Simulation summary

Formula  Method  d-band centre of top-layer W with respect to EF [eV]
bare WC(0001), ending in W  r²SCAN+rVV10  0.45